compound & case & functional & remark & 0→1 transition wavenumber (Morse oscillator estimate) [cm-1] \\
\hline
low-cristobalite SiO$_2$(101) (single-silanol coverage: 4.9 nm⁻²) & band of the O-H stretch of hydrogen-bonded OH bonded to Si (2 modes per cell) at the reacting site before the step Hf-O-H* + HfCl4 → Hf-O-HfCl3* + HCl (earlier: HfCl4 binds at O-H and loses Cl as HCl, then H2O replaces the grafted group's Cl with OH, releasing HCl (three times)), cell area 1.6 nm² & r²SCAN+rVV10 & such values missed their lab check in r2SCAN+rVV10; rough for a hydrogen-bonded group & 3072 \\